{"compound": "Mg2 Ni7(11-1) surface", "space_group": "C2/m, No. 12", "method": "GGA-PBEsol", "surface energy γ [J/m^2]": 2.06}
{"compound": "chalcopyrite CdGeP2(103) surface", "space_group": "I-42d, No. 122", "method": "r²SCAN", "surface energy γ [J/m^2]": 0.78}
{"compound": "LiZn2GaSe4", "space_group": "I-42m", "system": "(001) surface", "method": "r²SCAN", "surface energy γ [J/m^2]": 0.56}
{"compound": "Ag1 In1 Se1 Te1(110) surface", "space_group": "I212121, No. 24", "method": "r²SCAN+rVV10", "surface energy γ [J/m^2]": 0.41}
{"compound": "Ge1 Nd1 Ti1(001) surface", "space_group": "P4/nmm, No. 129", "method": "r²SCAN", "surface energy γ [J/m^2]": 0.59}
{"compound": "B4 Co4 Hf1 Zr1(112) surface", "space_group": "P4/mmm, No. 123", "system": "non-spin-polarized", "method": "r²SCAN", "surface energy γ [J/m^2]": 2.86}
{"compound": "reidite (ZrSiO4)", "space_group": "I41/a, No. 88", "system": "(103)-oriented surface", "method": "r²SCAN", "surface energy γ [J/m^2]": 1.43}
{"compound": "Cu2 Ga1 Ge1 La1(112) surface", "space_group": "P4/nmm, No. 129", "method": "r²SCAN", "surface energy γ [J/m^2]": 1.20}
{"compound": "Ca2 S4 Sn1(121) surface", "space_group": "Pnma, No. 62", "method": "r²SCAN+rVV10", "surface energy γ [J/m^2]": 0.65}
{"compound": "Ca3 O4 Sr1(210) surface", "space_group": "Pm-3m, No. 221", "method": "r²SCAN", "surface energy γ [J/m^2]": 1.10}
{"compound": "Ti4ZnGa5", "space_group": "P4/m", "system": "(110) surface", "method": "r²SCAN", "surface energy γ [J/m^2]": 1.79}
{"compound": "Ba1 N2 Th1(11-20) surface", "space_group": "P63/mmc, No. 194", "method": "r²SCAN", "surface energy γ [J/m^2]": 0.85}
{"compound": "Ge1 Ru2 Ti1(331) surface", "space_group": "Fm-3m, No. 225", "method": "r²SCAN", "surface energy γ [J/m^2]": 2.74}
{"compound": "Cl4 Cu2 Zn1(110) surface", "space_group": "I-42m, No. 121", "method": "r²SCAN", "surface energy γ [J/m^2]": 0.19}
{"compound": "Gd1 La2 O3(10-12) surface", "space_group": "P-3m1, No. 164", "method": "r²SCAN", "surface energy γ [J/m^2]": 0.88}
{"compound": "Cu1 Se1 Y2(010) surface", "space_group": "Cmcm, No. 63", "method": "r²SCAN+rVV10", "surface energy γ [J/m^2]": 0.67}
{"compound": "As1 Hg1 Sb1(101) surface", "space_group": "I212121, No. 24", "method": "r²SCAN+rVV10", "surface energy γ [J/m^2]": 0.45}
{"compound": "Fe8 Pt1(103) surface", "space_group": "I4/mmm, No. 139", "method": "r²SCAN", "surface energy γ [J/m^2]": 2.33}
{"compound": "C4 Ta1 V5(100) surface", "space_group": "C2/m, No. 12", "method": "r²SCAN", "surface energy γ [J/m^2]": 2.10}
{"compound": "Ge1 Mo1 O4(11-1) surface", "space_group": "C2/m, No. 12", "method": "r²SCAN", "surface energy γ [J/m^2]": 0.94}
{"compound": "Cd4 Te5 Zn1(132) surface", "space_group": "I-4, No. 82", "method": "r²SCAN+rVV10", "surface energy γ [J/m^2]": 0.39}
{"compound": "Bi2 Mo1 O6(131) surface", "space_group": "Cmce, No. 64", "method": "r²SCAN", "remark": "perhaps lowered by a distortion", "surface energy γ [J/m^2]": 0.52}
{"compound": "Ag2 Hg1 Se1 Si1 Te3(001) surface", "space_group": "Cm, No. 8", "method": "r²SCAN+rVV10", "surface energy γ [J/m^2]": 0.35}
{"compound": "Au1 Bi1 Sr2(110) surface", "space_group": "Fm-3m, No. 225", "method": "r²SCAN", "surface energy γ [J/m^2]": 0.54}